DFT results

HSE06 on r²SCAN geometries predicts that a Zn atom (neighbours O at 1.97, 2.00, 2.10 and 2.18 Å; H at 1.70 Å; nearest metal In at 3.16 Å; 1.7 Å from the defect) at interstitial H (charge 0; as H on metal; nearest metals Zn at 1.7 Å, Zn at 2.0 Å, In at 2.9 Å, In at 3.0 Å and In at 3.2 Å) in amorphous oxide with a metal composition of In:Ga:Zn = 3:1:1 (remark: a learned potential made the glass; the structure isn't a minimum in HSE06; this form is never the stable one in HSE06) has a net s spin on the atom (in its PAW sphere) of 0.006 electrons, a net p spin on the atom (in its PAW sphere) of 0.025 electrons and a net d spin on the atom (in its PAW sphere) of 0.053 electrons.
r²SCAN+rVV10 predicts that a surface Ru atom (bonded to 9 Ru, and to W of the adsorbate; 0.1 Å above the adsorbate-free surface's top heavy atom) beside the adsorbed product of the step WCl5 → WCl4* + Cl* on bare Ru(0001) (coverage 0.99 per nm²) (remark: the product may have lower forms) has a shortest bond length Ru-Ru of 2.63 Å, a longest bond length Ru-Ru of 2.83 Å and a bond length Ru-W (to the adsorbate) of 2.31 Å.
DD-r²SCAN predicts that substitutional magnesium (Mg(Si)) in c-silicon (lowest formation energy configuration for each q) has a relaxation volume (charge -1, Fermi level at the valence band top) of 11.1 Å³, a relaxation volume (charge -1, Fermi level at the conduction band bottom) of 13.9 Å³, a slope of the formation energy with tensile biaxial strain in the (001) plane (charge -1, Fermi level at the valence band top) of -87 meV/%, a slope of the formation energy with tensile strain under uniaxial stress along [110] (charge -1, Fermi level at the valence band top, minimum over orientations) of -65 meV/% and a slope of the formation energy with tensile strain under uniaxial stress along [110] (charge -1, Fermi level at the valence band top, maximum over orientations) of -16 meV/%.
RPBE on r²SCAN+rVV10 geometries gives a wurtzite AlN(0001) thin film sandwiched between NiAl(110) electrodes under short-circuit conditions (idealized single-domain stack with sharp interfaces, film of 8 cation planes, its in-plane lattice imposed on NiAl (CsCl prototype)) (remark: the same calculation in HSE06 missed its lab check; the electrode is strained by up to 6.0%) an electron barrier (interface that the polarization points away from) of 1.95 eV, an electron barrier (interface that the polarization points toward) of 2.39 eV, a hole barrier (interface that the polarization points away from) of 2.41 eV and a hole barrier (interface that the polarization points toward) of 1.96 eV.
HSE gives copper substituting for hafnium (Cu(Hf)) in HZO (HfZrO4) (space group Pc, No. 7) (polar orthorhombic phase, Hf and Zr in alternate (001) planes, charge +2, spin 3/2, about C1 symmetry, nucleus: Hf with 7 O at 2.04 to 2.21 Å, 3.64 Å from the atom with the most spin) (remark: a lower, rearranged state exists) a net spin on the atom (in its Voronoi cell) of -0.019 electrons, a net s spin on the atom (in its PAW sphere) of -0.001 electrons, a net p spin on the atom (in its PAW sphere) of -0.001 electrons and a net d spin on the atom (in its PAW sphere) of -0.019 electrons.
CCSD(T)//ωB97X-D3(BJ) gives the gas-phase dissociative electron attachment e⁻ + GeCp(OH) → Ge(OH) + Cp⁻ (remark: not checked against measurements) a thermochemical threshold energy at 0 K of 1.03 eV.
ωB97M-V/SMD//B3LYP-D4 with no outer waters predicts that [Ga(C2H6O2)(H2O)4]³⁺ in aqueous solution (octahedral, singlet, ligand bound by 2 alcohol OH, protonated at coordinated alcohol O ×2; ligand, in any protonation state: ethylene glycol) has a HOMO energy of -12.084 eV, a LUMO energy (may be a diffuse state) of 0.098 eV, a continuum solvation energy of -1921.7 kJ/mol and a dipole moment (about the center of mass) of 8.44 D.
r²SCAN+rVV10 predicts that a C atom (bonded to N and 2 C; 3.8 Å above the adsorbate-free surface's top heavy atom) of intact adsorbed benzotriazole on clean NiAl(110) surface (adsorption density 1.08 nm⁻²) has a bond length C-N of 1.37 Å, a shortest bond length C-C of 1.39 Å and a longest bond length C-C of 1.41 Å.
r²SCAN on r²SCAN+rVV10 geometries predicts that intact adsorbed CF2 on bare MgO(100) (coverage 0.71 per nm²) (remark: at best metastable, as a reacted form is lower) has a shift of the vacuum level by the adsorbate (relative to the adsorbate-free surface) of 0.54 eV.
PBEsol ΔSCF on r²SCAN+rVV10 geometries gives an O atom (in C8H8O2Ru; bonded to C; one of 2 alike) of the adsorbed product of the step Ru(chd)(CO)3 → Ru(chd)(CO)2* + CO (chd = 1,3-cyclohexadiene) on β-Si3N4(0001) surface with 6.0 NH2 and 6.0 NH groups per nm² (adsorption density 0.67 nm⁻²) (remark: not checked against measurements; the product may have lower forms) a core-level O 1s binding-energy shift (relative to O bonded to C in gaseous Ru(chd)(CO)3) of -2.46 eV.
r²SCAN predicts that Al segregant at the N-terminated Rh(111)/TiN(111) coincidence interface (one solute per 1.00 nm² of interface, lattice-matched at 16:13 surface cells with a 13.9° twist, mismatch strain of -0.4% and -0.4% taken up by TiN) (remark: not checked against measurements; an idealized interface, with no sites tried inside the TiN) has a segregation energy from a substitutional site in bulk Rh (negative if bound) (most stable site) of -0.26 eV.
harmonic transition-state theory on rev-vdW-DF2 predicts that the reaction SiH4* → SiH3* + H* on Cu(111) (remark: this method missed its lab check on barriers) has a log10 of the forward rate constant in s⁻¹ (200 °C) of 13.0, a log10 of the forward rate constant in s⁻¹ (300 °C) of 13.1, a log10 of the forward rate constant in s⁻¹ (400 °C) of 13.1, a log10 of the backward rate constant in s⁻¹ (300 °C, per site at unit coverages) of 8.8 and a log10 of the reaction probability per collision from the gas (300 °C) of -0.2.
scalar-relativistic r²SCAN gives a single gas-phase pair of neutral S and Hf atoms (lowest state found, impact parameter b = 0, vs. E_cm) (remark: not checked against measurements; lacks spin-orbit coupling, which matters here) a distance of closest approach (at 1 eV) of 1.656 Å, a distance of closest approach (at 3 eV) of 1.610 Å, a distance of closest approach (at 10 eV) of 1.494 Å, a distance of closest approach (at 30 eV) of 1.310 Å, a distance of closest approach (at 100 eV) of 1.044 Å and a distance of closest approach (at 300 eV) of 0.809 Å.
r²SCAN with semicore states predicts that an In atom (bonded to 5 O at 2.06 to 2.26 Å) in InGaZnO4 with an amorphous structure (quenched sample no. 1, free of defects) (remark: such values missed their lab check, which had only other elements; a learned potential made the glass) has a quadrupole coupling C_Q of ¹¹⁵In of 334 MHz.
r²SCAN+rVV10 gives a surface Al atom (bonded to 3 O, and to Cl of the adsorbate; 0.3 Å above the adsorbate-free surface's top heavy atom) beside intact adsorbed SiMe3Cl on Al2O3(0001) (α phase, clean surface) (adsorption density 0.73 nm⁻²) (remark: at best metastable, as a reacted form is lower) a bond length Al-O of 1.71 Å and a bond length Al-Cl (to the adsorbate) of 2.36 Å.
r²SCAN+SOC + Boltzmann transport with a constant mean free path predicts that Y5Ru2 (space group C2/c) (r2SCAN structure, axes b < c < a) (remark: the same calculation in r2SCAN missed its lab check) has an ordinary weak-field Hall coefficient at 295 K (negative if electron-like) (averaged over directions) of -7.17 ×10⁻¹⁰ m³/C.
optB88-vdW//rev-vdW-DF2 predicts that the reaction Ni(Me-amd)2* → Ni(Me-amd)* + Me-amd* on Ni/Si-terminated NiSi(111) (Me-amd: N,N'-dimethylacetamidinate) (remark: the same calculation in rev-vdW-DF2 missed its lab check) has an activation barrier from the adsorbed reactant of 0.21 eV and an energy of the transition state relative to the gas-phase reactant of -4.75 eV.
RPBE-D3//r²SCAN+rVV10 predicts that Si(nPr)Cl3 adsorbed on amorphous HfO2 with 6.7 OH per nm² (coverage 0.84 per nm², reacted: split into SiC3H7Cl2 (on O) and Cl (on Hf), 1 Si-Cl bond opened) (remark: not checked against measurements; one small patch, and a learned potential made the glass; other products may be lower) has a reactive adsorption energy from the gas (negative if exothermic) of -1.69 eV.
PBE0-D3(BJ) predicts that gaseous ZnH(SiH3) has a Zn-H distance (centre to ligand) of 1.539 Å, a Zn-Si distance (centre to ligand) of 2.358 Å, an intrinsic atomic orbital charge on the central Zn of 1.00 e and a Bader charge on the central Zn of 0.51 e.
transition-state theory on rev-vdW-DF2//r²SCAN+rVV10 gives the reaction O-H* + HfCpCl3 → O-HfCl3* + CpH (HfCpCl3 = trichloro(cyclopentadienyl)hafnium) on amorphous SiO2 with 4.1×10¹⁴ OH/cm² (1.45 nm² periodic slab, gas held at 10 Pa) (remark: this method missed its lab check on sticking probabilities; includes a surface proton's move; one patch of a glass that a learned potential made; the adsorbed and transition states count from slightly different forms of the surface; the reference surface relaxed to a lower form; the slab has a lower form; with estimated vibrations) a log10 of the net rate per site in s⁻¹, ignoring competing reactions (150 °C) of -4.6, a log10 of the net rate per site in s⁻¹, ignoring competing reactions (250 °C) of -4.2, a log10 of the net rate per site in s⁻¹, ignoring competing reactions (350 °C) of -3.9 and a log10 of the net rate per site in s⁻¹, ignoring competing reactions (450 °C) of -3.7.
HSE predicts that iron at an interstitial site (Fe(i)) in hexagonal gallium(III) nitride (charge +2, spin 2, about Cs symmetry, nucleus: Ga with 4 N at 1.89 to 2.06 Å and 1 Fe at 2.52 Å, 2.52 Å from the atom with the most spin, mean of 2 alike) has a net spin on the atom (in its Voronoi cell) of -0.002 electrons, a net s spin on the atom (in its PAW sphere) of -0.003 electrons, a net p spin on the atom (in its PAW sphere) of -0.007 electrons and a net d spin on the atom (in its PAW sphere) of 0.007 electrons.
GGA-PBEsol gives H at the Σ5 (210)[001] symmetric tilt grain boundary in bcc W (one solute atom per 0.90 nm²) (remark: only its sign in r2SCAN was checked against measurements) a Rice-Wang change in the work of separation per solute atom (negative if embrittling) (solute at its most stable site on either fracture surface) of -0.75 eV.
r²SCAN+rVV10//rev-vdW-DF2 predicts that the Cl-transfer step from adsorbed BCl3 to the Rh(111) surface, BCl3* → BCl2* + Cl* (remark: the same calculation in rev-vdW-DF2 missed its lab check; the slab's lower magnetic state isn't used) has an activation barrier from the adsorbed reactant of 0.06 eV and an energy of the transition state relative to the gas-phase reactant of -1.70 eV.
a collision-limit estimate on CCSD(T)//PBE0-D3(BJ) gives the gas-phase reaction Ge(NH2)2(NMe2)2 → Ge(NH2)(NMe2)2 + NH2 (remark: not checked against measurements) a log10 of an upper bound on the high-pressure rate constant in s⁻¹ (200 °C) of -21.3, a log10 of an upper bound on the high-pressure rate constant in s⁻¹ (300 °C) of -14.3 and a log10 of an upper bound on the high-pressure rate constant in s⁻¹ (400 °C) of -9.3.
DD-RSH-CAM gives lead substituting for carbon (Pb(C)) in 3C-silicon carbide (space group F-43m, No. 216) an emission width at 300 K (hole capture at charge 0) of 0.41 eV.
r²SCAN+rVV10 predicts that the reaction CH3* + H* → CH4(g) (recombinative desorption) at two neighbouring top atoms (Sc-CH3 and Ga-H) on otherwise H-covered GaN(0001) (H on three top atoms in four, 1.05 nm² cell) (remark: not checked against measurements) has a reaction energy (to the separated products) of 0.88 eV.
ωB97M-V//ωB97X-D3(BJ) predicts that the gas-phase dissociative ionization e⁻ + BH2(NEtMe) → BH(NEtMe)⁺ + H + 2 e⁻ (remark: not checked against measurements) has a thermochemical threshold energy at 0 K of 10.65 eV.
scalar-relativistic ωB97M-V gives an isolated pair of neutral Sc and Rh atoms (lowest electronic state found, head-on collision, by centre-of-mass energy) (remark: not checked against measurements) a distance of closest approach (at 1000 eV) of 0.587 Å and a distance of closest approach (at 3000 eV) of 0.4025 Å.
rev-vdW-DF2 predicts that the reaction CH* → C* + H* on Ni-terminated δ-Ni2Si(100) (axes b < a < c) (remark: not checked against measurements) has a reaction energy (each species adsorbed separately) of 0.66 eV.
ωB97X-D3(BJ) predicts that gaseous ZnMe(SiMe3)⁻ (doublet, anion of: methyl(trimethylsilyl)zinc) (remark: the ion is at best metastable) has a zero-point energy of 3.944 eV.
PBEsol ΔSCF on r²SCAN+rVV10 geometries gives a surface Mo atom (bonded to H and 10 Mo; level with the adsorbate-free surface's top heavy atom; one of 4 alike) beside the adsorbed product of the step H2 → H* + H* (H2 dissociates at a bond to H) on pristine Mo(110) (adsorption density 0.89 nm⁻²) (remark: the product may have lower forms) a core-level Mo 3d5/2 binding energy (from the Fermi level, calibrated to one measured line) of 227.73 eV and a core-level Mo 3d5/2 binding-energy shift (relative to the substrate's own line) of -0.17 eV.
HSE predicts that B on Ge's site in α-quartz GeO2 (space group P3121) (in its lowest form at each charge) (remark: the supercell may bias an open shell's anisotropy; not checked against measurements) has a transition level above the valence band top at a hydrostatic volume change of -1.5% (0/-1) of 2.074 eV, a transition level above the valence band top at a hydrostatic volume change of +1.5% (0/-1) of 2.153 eV, a transition level above the valence band top at -2% biaxial strain in the (001) plane (0/-1) of 2.050 eV, a transition level above the valence band top at +2% biaxial strain in the (001) plane (0/-1) of 2.163 eV, a transition level above the valence band top at -1% strain under uniaxial stress along [100] in the most favourable orientation (0/-1) of 2.115 eV and a transition level above the valence band top at +1% strain under uniaxial stress along [100] in the most favourable orientation (0/-1) of 2.115 eV.